First-principles data

* cubic K2TeBr6 [Fm-3m]: r2SCAN+rVV10 formation enthalpy -1.13 eV per atom
* CaNi3Al2 [P6/mmm]: r2SCAN+rVV10 formation enthalpy -0.46 eV per atom